Relaxed structures from a DFT study of B on Ga's site next to Sn on Ga's site in GaAs (F-43m)

They can include metastable forms, forms that only their symmetry keeps from distorting, and reference structures, such as a clean host or a free molecule. Many lattices were held, and may come from another functional. Learned potentials proposed many of the starting structures, and made any amorphous part.

A supercell with the defect (32 As, 1 B, 30 Ga and 1 Sn atoms, charge +1), relaxed in r2SCAN:
64
Lattice="0 0 -11.3358 11.3362 0 0 0 -11.3362 0" pbc="T T T"
Ga 5.674 -5.674 -11.322
Ga 2.85 -2.851 -11.333
Ga 0.005 -0.006 -11.324
As 1.436 -9.953 -9.895
As 7.073 -9.914 -9.934
As 4.242 -7.059 -9.891
As 9.913 -7.073 -9.934
As 1.428 -4.267 -9.927
As 7.059 -4.242 -9.89
As 4.266 -1.429 -9.927
As 9.953 -1.437 -9.894
Ga 0.024 -8.473 -8.544
Ga 5.664 -8.494 -8.509
Ga 8.493 -5.665 -8.509
Ga 0.042 -2.881 -8.476
Ga 2.88 -0.043 -8.476
Ga 8.473 -0.024 -8.544
Ga 2.828 -5.619 -8.446
Ga 5.619 -2.828 -8.446
As 9.853 -9.853 -7.166
As 4.263 -9.922 -7.085
As 1.419 -7.087 -7.084
As 7.046 -7.046 -7.089
As 9.92 -4.264 -7.084
As 7.087 -1.419 -7.083
As 1.665 -1.666 -6.984
As 4.107 -4.107 -6.929
Ga 2.869 -8.475 -5.686
Ga 0.06 -5.616 -5.678
Ga 5.621 -5.621 -5.655
Ga 8.475 -2.869 -5.686
Ga 5.615 -0.06 -5.678
Sn 0.042 -0.042 -5.679
Ga 8.46 -8.46 -5.645
B 2.877 -2.876 -5.633
As 1.585 -4.111 -4.404
As 4.11 -1.586 -4.404
As 7.054 -9.951 -4.261
As 9.951 -7.054 -4.26
As 1.498 -9.854 -4.169
As 4.266 -7.086 -4.241
As 7.086 -4.266 -4.241
As 9.854 -1.498 -4.169
Ga 2.851 -5.626 -2.876
Ga 0.091 -2.858 -2.858
Ga 5.626 -2.851 -2.876
Ga 2.857 -0.092 -2.858
Ga 8.469 -11.314 -2.804
Ga 5.672 -8.516 -2.828
Ga 11.315 -8.468 -2.803
Ga 8.515 -5.673 -2.828
As 4.251 -9.954 -1.439
As 9.924 -9.924 -1.405
As 1.434 -7.058 -1.435
As 7.087 -7.088 -1.416
As 4.263 -4.263 -1.413
As 9.953 -4.252 -1.439
As 1.427 -1.428 -1.397
As 7.058 -1.434 -1.436
Ga 2.844 -8.505 -0.001
Ga 8.499 -8.5 -0.004
Ga 0.007 -5.669 -0.01
Ga 8.504 -2.845 -0.001
Ga 5.669 -0.008 -0.01

A supercell with the defect (32 As, 1 B, 30 Ga and 1 Sn atoms, charge +1), relaxed in HSE06:
64
Lattice="0 0 -11.3358 11.3362 0 0 0 -11.3362 0" pbc="T T T"
Ga 5.673 -5.674 -11.324
Ga 2.849 -2.85 -11.333
Ga 0.006 -0.007 -11.325
As 1.437 -9.955 -9.894
As 7.075 -9.915 -9.932
As 4.242 -7.059 -9.891
As 9.914 -7.075 -9.932
As 1.428 -4.265 -9.925
As 7.059 -4.243 -9.89
As 4.264 -1.428 -9.925
As 9.955 -1.438 -9.893
Ga 0.026 -8.476 -8.543
Ga 5.665 -8.495 -8.508
Ga 8.495 -5.666 -8.508
Ga 0.044 -2.88 -8.471
Ga 2.879 -0.044 -8.471
Ga 8.476 -0.026 -8.543
Ga 2.83 -5.619 -8.445
Ga 5.618 -2.831 -8.445
As 9.86 -9.86 -7.16
As 4.264 -9.922 -7.084
As 1.42 -7.088 -7.084
As 7.047 -7.047 -7.088
As 9.921 -4.264 -7.084
As 7.087 -1.42 -7.084
As 1.665 -1.665 -6.975
As 4.1 -4.1 -6.925
Ga 2.869 -8.476 -5.686
Ga 0.061 -5.617 -5.677
Ga 5.62 -5.62 -5.658
Ga 8.475 -2.87 -5.686
Ga 5.616 -0.061 -5.678
Sn 0.044 -0.045 -5.676
Ga 8.462 -8.462 -5.644
B 2.875 -2.874 -5.633
As 1.59 -4.105 -4.411
As 4.105 -1.589 -4.41
As 7.054 -9.952 -4.261
As 9.951 -7.054 -4.261
As 1.494 -9.857 -4.173
As 4.265 -7.085 -4.242
As 7.085 -4.266 -4.242
As 9.856 -1.495 -4.173
Ga 2.85 -5.623 -2.879
Ga 0.094 -2.859 -2.863
Ga 5.623 -2.85 -2.879
Ga 2.857 -0.095 -2.862
Ga 8.468 -11.316 -2.803
Ga 5.671 -8.515 -2.828
Ga 11.315 -8.469 -2.802
Ga 8.514 -5.672 -2.828
As 4.247 -9.953 -1.441
As 9.924 -9.925 -1.406
As 1.433 -7.055 -1.436
As 7.087 -7.088 -1.417
As 4.262 -4.262 -1.414
As 9.952 -4.248 -1.441
As 1.426 -1.428 -1.4
As 7.054 -1.434 -1.436
Ga 2.842 -8.504 -0.001
Ga 8.501 -8.501 -0.003
Ga 0.005 -5.667 -0.009
Ga 8.504 -2.843 0
Ga 5.667 -0.005 -0.008

A supercell with the defect (32 As, 1 B, 30 Ga and 1 Sn atoms, charge +1), relaxed in PBEsol:
64
Lattice="0 0 -11.3358 11.3362 0 0 0 -11.3362 0" pbc="T T T"
Ga 5.674 -5.674 -11.323
Ga 2.851 -2.851 -11.333
Ga 0.004 -0.006 -11.322
As 1.438 -9.956 -9.893
As 7.073 -9.913 -9.934
As 4.241 -7.058 -9.891
As 9.912 -7.074 -9.935
As 1.428 -4.267 -9.927
As 7.058 -4.241 -9.891
As 4.266 -1.428 -9.927
As 9.956 -1.441 -9.891
Ga 0.026 -8.474 -8.545
Ga 5.664 -8.495 -8.51
Ga 8.495 -5.664 -8.51
Ga 0.048 -2.881 -8.468
Ga 2.88 -0.047 -8.469
Ga 8.474 -0.027 -8.545
Ga 2.83 -5.618 -8.445
Ga 5.618 -2.829 -8.444
As 9.849 -9.85 -7.17
As 4.264 -9.921 -7.084
As 1.42 -7.088 -7.084
As 7.045 -7.045 -7.092
As 9.921 -4.265 -7.084
As 7.087 -1.42 -7.084
As 1.677 -1.677 -6.976
As 4.101 -4.102 -6.926
Ga 2.869 -8.475 -5.685
Ga 0.062 -5.615 -5.678
Ga 5.62 -5.62 -5.659
Ga 8.475 -2.87 -5.686
Ga 5.615 -0.062 -5.678
Sn 0.043 -0.043 -5.68
Ga 8.46 -8.46 -5.644
B 2.88 -2.879 -5.629
As 1.59 -4.107 -4.41
As 4.106 -1.59 -4.41
As 7.052 -9.952 -4.261
As 9.952 -7.053 -4.261
As 1.501 -9.852 -4.165
As 4.266 -7.085 -4.242
As 7.085 -4.266 -4.242
As 9.851 -1.501 -4.166
Ga 2.848 -5.624 -2.878
Ga 0.099 -2.857 -2.862
Ga 5.624 -2.849 -2.878
Ga 2.857 -0.098 -2.861
Ga 8.468 -11.315 -2.803
Ga 5.672 -8.515 -2.828
Ga 11.314 -8.469 -2.802
Ga 8.515 -5.672 -2.828
As 4.246 -9.953 -1.442
As 9.923 -9.926 -1.405
As 1.432 -7.054 -1.436
As 7.087 -7.087 -1.417
As 4.263 -4.263 -1.414
As 9.953 -4.247 -1.443
As 1.427 -1.428 -1.394
As 7.053 -1.433 -1.436
Ga 2.841 -8.504 -0.001
Ga 8.5 -8.501 -0.004
Ga 0.003 -5.666 -0.009
Ga 8.504 -2.842 -0.001
Ga 5.666 -0.004 -0.009

A supercell with the defect (32 As, 1 B, 30 Ga and 1 Sn atoms, charge +1), relaxed in RPBE:
64
Lattice="0 0 -11.3358 11.3362 0 0 0 -11.3362 0" pbc="T T T"
Ga 5.674 -5.674 -11.323
Ga 2.851 -2.851 -11.333
Ga 0.004 -0.005 -11.321
As 1.441 -9.957 -9.891
As 7.073 -9.914 -9.934
As 4.239 -7.058 -9.891
As 9.913 -7.074 -9.934
As 1.428 -4.267 -9.926
As 7.058 -4.239 -9.891
As 4.266 -1.429 -9.926
As 9.957 -1.442 -9.89
Ga 0.027 -8.475 -8.545
Ga 5.664 -8.495 -8.511
Ga 8.495 -5.664 -8.51
Ga 0.048 -2.878 -8.467
Ga 2.878 -0.048 -8.468
Ga 8.475 -0.027 -8.545
Ga 2.832 -5.617 -8.443
Ga 5.617 -2.832 -8.442
As 9.85 -9.851 -7.167
As 4.264 -9.922 -7.084
As 1.419 -7.088 -7.083
As 7.044 -7.045 -7.091
As 9.921 -4.265 -7.083
As 7.088 -1.419 -7.083
As 1.677 -1.678 -6.973
As 4.099 -4.099 -6.923
Ga 2.869 -8.476 -5.687
Ga 0.064 -5.613 -5.675
Ga 5.619 -5.619 -5.661
Ga 8.476 -2.869 -5.686
Ga 5.613 -0.064 -5.675
Sn 0.043 -0.044 -5.682
Ga 8.459 -8.459 -5.643
B 2.878 -2.879 -5.631
As 1.595 -4.104 -4.413
As 4.102 -1.595 -4.414
As 7.051 -9.953 -4.263
As 9.953 -7.052 -4.263
As 1.499 -9.853 -4.166
As 4.266 -7.086 -4.241
As 7.085 -4.266 -4.241
As 9.853 -1.5 -4.166
Ga 2.846 -5.623 -2.879
Ga 0.102 -2.859 -2.863
Ga 5.622 -2.846 -2.88
Ga 2.858 -0.101 -2.863
Ga 8.468 -11.313 -2.804
Ga 5.672 -8.516 -2.828
Ga 11.312 -8.468 -2.803
Ga 8.515 -5.671 -2.828
As 4.245 -9.954 -1.443
As 9.925 -9.926 -1.404
As 1.433 -7.054 -1.436
As 7.087 -7.088 -1.417
As 4.263 -4.264 -1.414
As 9.954 -4.245 -1.443
As 1.427 -1.427 -1.393
As 7.053 -1.433 -1.437
Ga 2.841 -8.505 -0.002
Ga 8.501 -8.501 -0.004
Ga 0.003 -5.666 -0.009
Ga 8.504 -2.841 -0.002
Ga 5.666 -0.004 -0.01
